Computed values

Within r2SCAN+U, Y₄Ni₃ZrO₁₄ [R3̄m, #166] is found to have an average volume per atom of 11.3 Å³/atom. 2H delafossite CuAlO₂ (temperature: 300) was studied in Boltzmann equation in r2SCAN, where its average lattice thermal conductivity at 300 K from the Boltzmann transport equation with r2SCAN equals 63.07 W/m·K, its κ_lat along the lowest-conductivity axis (T = 300 K, r²SCAN) equals 55.5 W/m·K, its ratio of largest to smallest principal lattice thermal conductivity at 300 K from the phonon Boltzmann equation at the r²SCAN level equals 1.41, its average frequency-normalised phonon linewidth at 300 K (Boltzmann transport, r2SCAN) equals 1.62 % and its off-diagonal fraction κOD/κL at 300 K (BTE, r2SCAN) equals 0.35 %. Measurements on CuAlO2 (delafossite, R-3m) find a thermal conductivity of 3.5 W/(m K) (298 K).